DFT results

Calculations on substitutional vanadium in Si (charge 0, spin 1/2, about D2d symmetry, nucleus: Si with 4 Si at 2.35 to 2.36 Å, 3.88 Å from the atom with the most spin, mean of 8 alike) with HSE06 (remark: the ground state is unsure; sensitive to the k-mesh; the isotropic part lacks core polarization) yield a weakest principal silicon-29 hyperfine coupling of -12.0 MHz, a ²⁹Si principal hyperfine coupling constant (intermediate in magnitude) of -12.5 MHz and a ²⁹Si A-tensor eigenvalue of greatest magnitude of -12.8 MHz.